[r²SCAN] ordered Cd0.75Zn0.25Te0.75S0.25 in Pmm2, uniaxial strain ∥ [001]: -2%: V/N = 30.6 Å3/atom
[LDA] Ir3RuSr8 in Pm-3m, uniaxial strain ∥ [111]: -1%: electronic DOS in a window of about ±0.4 eV centered on the Fermi energy = 0.673 states/eV per atom, energy difference ΔE with respect to the unstrained lattice = 0.167 meV per atom, stress along the uniaxial loading direction (positive for tension) = -0.200 GPa